formula, case, functional, remark, forward barrier [eV], reverse barrier [eV], reaction energy (final less initial state) [eV]
oxygen vacancy near the Al2SiO5/GaN(0001) interface, "3.0 Å into the amorphous Al2SiO5 from interface 1, the Ga face, (0001), of GaN against Al2SiO5, total charge 0, reaction: the O vacancy + H2 → 2 H on its cations", r²SCAN, one path at one site in one model; may include a change elsewhere in the stack; not checked against measurements, 0.81, 1.35, -0.55